First-principles data

We ran r2SCAN on Si4Ge3Sn (space group Pm) and found that its unit-cell parameter a is 6.587 Å, its b is 3.984 Å, its lattice parameter c is 6.927 Å, its calculated density is 4.100 g/cm^3, its mean NN distance is 2.411 Å and its β angle of the conventional unit cell is 90.03 degrees. Experiment gives unstrained NiTe (imgreite, P63/mmc) a density of 8.47 g/cm³ (calculated from X-ray cell). We ran r2SCAN+D3(BJ) on NiTe (space group No. 166) (uniaxial [1-100] strain of +2%) and found that its unit-cell parameter a is 3.866 Å, its calculated density is 7.363 g/cm^3, its mean NN distance is 2.472 Å, its shortest center-to-vertex distance in the Te coordination polyhedron is 2.472 Å, its longest Te bond length in the first coordination shell is 2.506 Å and its average strain perpendicular to the loading direction is -0.628 %.